Simulation summary

With r²SCAN, we obtain for Ir2MnHf4 (space group R-3m) an average interband ε₂ between 800 and 2500 nm of 19.